Al(C2H5)(dmap) adsorbed on Al-terminated Ni2Al3(10-11), dmap: 1-dimethylamino-2-propoxide / rev-vdW-DF2 / shortest aluminum-aluminum bond from adsorbate to surface: 2.55 Å / minimum adsorbate–surface O–Al distance: 1.92 Å / Al–C bond length in the adsorbate: 2.00 Å / maximum C-C bond length within the adsorbate: 1.54 Å / Al–O bond length in the adsorbate: 1.89 Å / C–O bond length in the adsorbate: 1.45 Å
AlH₂Cl on Al-terminated NiAl(100) / rev-vdW-DF2 / shortest aluminum-aluminum bond from adsorbate to surface: 2.74 Å / minimum adsorbate–surface H–Al distance: 1.70 Å / Al–Cl bond length in the adsorbate: 2.12 Å / max. Al-H bond length (adsorbate): 1.81 Å
AlF₃/Al-terminated Al₃Ta(110) with an C precoverage of 8.6 nm⁻², surface cell area 1.4 nm² / rev-vdW-DF2 (remark: the surface itself rearranges; the layer rearranges into a lower form than its reference; the layer has a lower arrangement that the search missed; may include a further rebuilding of the surface) / shortest aluminum-aluminum bond from adsorbate to surface: 2.94 Å / minimum adsorbate–surface F–Al distance: 1.84 Å / max. Al-F bond length (adsorbate): 1.80 Å